DFT results

An oxygen vacancy in bixbyite In2O3 (charge +1, spin 1/2, about C1 symmetry, nucleus: In with 5 O at 2.07 to 2.20 Å, 3.56 Å from the atom with the most spin) was studied in DD-PBE0 on HSE06 geometries (remark: probably depends on the cell's size), where its NQCC of ¹¹⁵In equals -106 MHz and its Voronoi spin population of the atom equals 0.059 electrons.